Computed values

aqueous cleavage of the Si-N bond of SiF3-N(SiH3)2 (a cluster model of silicon nitride) by water (helped by NH4⁺), associative pathway, 3 additional explicit waters, etchant concentration 1 mol/L / ωB97M-V/SMD//B3LYP-D4 (remark: this method missed its lab check) / electronic energy of the reactant complex relative to the separated reactants: -31.4 kJ/mol / electronic energy of the first transition state relative to the separated reactants (Si-O forms): -28.3 kJ/mol / electronic energy of the first intermediate relative to the separated reactants (adduct): -54.9 kJ/mol / electronic energy of the second transition state relative to the separated reactants (H transfer): -44.7 kJ/mol / electronic energy of the second intermediate relative to the separated reactants (adduct): -58.5 kJ/mol / electronic energy of the third transition state relative to the separated reactants (H transfer): -31.4 kJ/mol
InGaZnO4 in a low-density amorphous state at 5.24 g/cm³, O atom (bonded to 1 In, 2 Ga and 1 Zn at 1.89 to 2.42 Å), undefected host, quenched structure no. 2 / r2SCAN with semicore states (remark: such values missed their lab check; a learned potential made the glass) / quadrupole coupling C_Q of ¹⁷O: -2.67 MHz
V_O in amorphous In-Zn-O (In:Zn = 2:1 at. ratio), N = 168 atoms, sample 6 / HISS (remark: a learned potential made the glass; not checked against measurements) / long-range migration barrier from the deepest site (charge +2): 1.05 eV
reaction Ru(Me-amd)(CO)2* → Ru(Me-amd)(CO)* + CO* on Ru(10-11), Me-amd: N,N'-dimethylacetamidinate / harmonic transition-state theory on r2SCAN+rVV10//rev-vdW-DF2 (remark: the same calculation in rev-vdW-DF2 missed its lab check on barriers) / log10 of the forward rate constant in s⁻¹ (200 °C): 9.3 / log10 of the forward rate constant in s⁻¹ (300 °C): 10.0 / log10 of the forward rate constant in s⁻¹ (400 °C): 10.5
Ga2O3 in the amorphous phase, Ga atom (neighbours O at 1.85, 1.86 and 1.87 Å; H at 1.93 Å; nearest metal Ga at 2.71 Å; 1.65 Å from the defect) at an O vacancy holding one H (charge 0; as H on metal; the missing O was bonded to 3 Ga; nearest metals Ga at 1.6 Å, Ga at 1.8 Å, Ga at 2.0 Å, Ga at 3.2 Å and Ga at 3.4 Å) / r2SCAN (remark: not checked against measurements; a learned potential made the glass; this method's Ga and In couplings were 30 to 70% too small in two measured radicals; the isotropic part lacks core polarization; this form is never the stable one in HSE06) / isotropic ⁶⁹Ga hyperfine coupling: 1204 MHz / principal ⁶⁹Ga hyperfine value (smallest in size): 1159 MHz / principal ⁶⁹Ga hyperfine value (middle in size): 1162 MHz / principal ⁶⁹Ga hyperfine value (largest in size): 1290 MHz
gaseous Al2(OSiMe3)2Cl4 in the saturated vapor over solid Al2(OSiMe3)2Cl4, molecular crystal in the P21/c structure, primitive cell of 2 formula units / r2SCAN+rVV10//rev-vdW-DF2 (remark: the same calculation in rev-vdW-DF2 missed its lab check on differences between like compounds; melting and decomposition are ignored) / mole fraction (at the temperature where the vapor pressure is 1 Torr): 1
(001)-oriented SnF4 surface, top Sn atom (originally bonded to 6 F) carrying 2 Cl (the surface has 2 F fewer), 1.65 nm² surface cell / r2SCAN+rVV10 (remark: a state may be metastable) / Bader charge of the Sn atom: 2.55 e / total Bader charge of the ligands: -0.93 e / outward displacement of the Sn atom: 0.47 Å / length of the Sn atom's shortest bond to the surface: 2.07 Å / number of the Sn atom's remaining bonds to the surface: 4
gaseous BMe(NMe2)2, name: bis(dimethylamino)(methyl)borane / r2SCAN-D4//ωB97X-D3(BJ) (remark: not checked against measurements) / adiabatic ionization energy: 7.23 eV
amorphous Al2O3 film surface with an areal OH density of 7.2/nm², inhibitor layer of ethanol (bound by EtOH + OH* → C2H5O* + H2O), 1.11 nm² supercell / optB88-vdW//r2SCAN+rVV10 (remark: r2SCAN+rVV10 missed its lab check on layers' densities and losses; one patch of a glass that a learned potential made; the slab has a lower form) / reaction energy per added molecule (from 0 to 0.9 per nm²): -0.29 eV / reaction energy per added molecule (from 0.9 to 1.8 per nm²): -0.22 eV / reaction energy per added molecule (from 1.8 to 2.7 per nm²): -0.21 eV / reaction energy per added molecule (from 2.7 to 3.6 per nm²): -0.22 eV / reaction energy per added molecule (from 3.6 to 4.5 per nm²): -0.03 eV / reaction energy per added molecule (from 4.5 to 5.4 per nm²): 0.15 eV
amorphous indium gallium zinc oxide with an atomic ratio of In:Ga:Zn = 1:1:2, O atom (bonded to 1 Ga and 3 Zn; 3.92 Å from the defect) at an O vacancy holding two H (charge +2; as one H on metal and a hydroxyl; the missing O was bonded to 1 In, 1 Ga and 2 Zn; nearest metals In at 2.0 Å, Zn at 2.2 Å, Zn at 2.4 Å, Ga at 2.6 Å and Zn at 3.5 Å) / LAK on r2SCAN geometries (remark: such values missed their lab check; a learned potential made the glass; includes a lasting rearrangement of the glass) / quadrupole coupling C_Q of ¹⁷O: -2.85 MHz
hydroxylated m-HfO2(-111) with terminal and bridging OH coverages of 2.3 and 2.3 nm⁻², F atom (bonded to C; F-C 1.36 Å; one of 4 alike) of intact adsorbed hexafluorobutadiene, surface concentration Γ = 0.76 nm⁻² / HSE06 ΔSCF on r2SCAN+rVV10 geometries (remark: its lab check passed, but had no case like this; a bond of the surface opens) / core-level F 1s binding energy (from the vacuum level of the adsorbate-free surface, calibrated to one measured line): 691.70 eV
Cl substituting for Si at the coincidence interface of Si-terminated CoSi2(111) with bcc Ta(110), replacing one Si atom 1.0 Å from the interface, one solute per 1.22 nm², 5:8 commensurate surface cells, twist angle 24.7°, in-plane strains of 0.5% and -1.5% in Ta / r2SCAN (remark: not checked against measurements; an idealized interface, with no sites tried inside the Ta) / segregation energy from a substitutional site in bulk CoSi2 (negative if bound): -0.65 eV